First-principles data

HSE06+D3(BJ) gives neutral antisite gallium on the indium sublattice (GaIn) (site 4 of 5) in In5GaTeSe5 in P3m1 (36 atoms per supercell, pure elements as reference) (remark: doubtful: it includes the strain energy of another functional's geometry) a ΔEf of 0.04 eV.
LDA predicts that a neutral strontium-site vacancy (VSr) in Sr4YSe5 in I4/m (30 atoms per supercell, pure elements as reference) (remark: doubtful: it includes the strain energy of another functional's geometry) has a ΔEf of 2.45 eV.
PET-OMat-S (machine-learned potential) predicts that a neutral nickel interstitial (Ni_i) in La2Ni4AgP3 in P-4m2 (30 atoms per supercell, pure elements as reference) has a ΔEf of 0.95 eV.
PET-OMAD-S (machine-learned potential) predicts that neutral antisite titanium on the niobium sublattice (TiNb) in TiNbMoGa in P4mm (32 atoms per supercell, pure elements as reference) has a ΔEf of -0.36 eV.